First-principles data

When MgNi3Zn4 (space group P4/mmm) is calculated with r2SCAN, the rigidity modulus is 47.0 GPa, the modulus of elasticity in tension is 125 GPa, the negative ratio of transverse to axial strain is 0.33, the calculated density is 7.58 g/cm^3, the incompressibility K is 125 GPa and the universal anisotropy index (5G_V/GR + KV/KR − 6) is 3.1.

We ran r2SCAN on AgCu7 (space group R-3m) and found that its rigidity modulus is 49.5 GPa, its modulus of elasticity in tension is 134 GPa, its negative ratio of transverse to axial strain is 0.35, its calculated density is 9.33 g/cm^3, its incompressibility K is 150 GPa and its universal anisotropy index (5G_V/GR + KV/KR − 6) is 1.7.

We ran r2SCAN on Pd4Si3SnSr2 (space group P-4m2) and found that its rigidity modulus is 37.5 GPa, its modulus of elasticity in tension is 99.9 GPa, its negative ratio of transverse to axial strain is 0.33, its calculated density is 6.81 g/cm^3, its incompressibility K is 98.8 GPa and its universal anisotropy index (5G_V/GR + KV/KR − 6) is 0.46.

We ran r2SCAN on AgAu2Mg3Y3 (space group P-62m) and found that its rigidity modulus is 25.9 GPa, its modulus of elasticity in tension is 69.3 GPa, its negative ratio of transverse to axial strain is 0.34, its calculated density is 6.79 g/cm^3, its incompressibility K is 72.0 GPa and its universal anisotropy index (5G_V/GR + KV/KR − 6) is 0.90.

When BaO2Rb2 (space group P2_1/c) is calculated with r²SCAN+rVV10, the rigidity modulus is 9.9 GPa, the modulus of elasticity in tension is 26.3 GPa, the negative ratio of transverse to axial strain is 0.33, the calculated density is 4.51 g/cm^3, the incompressibility K is 25.0 GPa and the universal anisotropy index (5G_V/GR + KV/KR − 6) is 0.62.

When ordered Hf0.8Ti0.2Zn (space group P4/mmm) is calculated with r2SCAN, the rigidity modulus is 54.9 GPa, the modulus of elasticity in tension is 143 GPa, the negative ratio of transverse to axial strain is 0.31, the calculated density is 10.5 g/cm^3, the incompressibility K is 123 GPa and the universal anisotropy index (5G_V/GR + KV/KR − 6) is 2.3.

We ran r2SCAN on orthorhombic LaScO3 (space group Pnma) and found that its rigidity modulus is 86.3 GPa, its modulus of elasticity in tension is 221 GPa, its negative ratio of transverse to axial strain is 0.28, its calculated density is 5.78 g/cm^3, its incompressibility K is 167 GPa and its universal anisotropy index (5G_V/GR + KV/KR − 6) is 0.05. Experimentally, LaScO3 (Pnma) has a density of 5.786 g/cm³ (perovskite, from unit-cell volume).

We ran r2SCAN on NbV14W (space group Cmmm) and found that its rigidity modulus is 48.9 GPa, its modulus of elasticity in tension is 133 GPa, its negative ratio of transverse to axial strain is 0.36, its calculated density is 7.37 g/cm^3, its incompressibility K is 158 GPa and its universal anisotropy index (5G_V/GR + KV/KR − 6) is 0.72.